Computed values

adsorbed SiHCl₃ on a NiSi(111) surface terminated by nickel and silicon and already carrying 1.9 acetylacetonate ligands per square nanometer, 1.54 nm² cell, acac: acetylacetonate by r2SCAN+rVV10//rev-vdW-DF2 (remark: the same calculation in rev-vdW-DF2 missed its lab check on clean surfaces; the clean surface's cell may differ in width) => change in adsorption energy relative to the clean surface (positive = weaker binding) -0.09 eV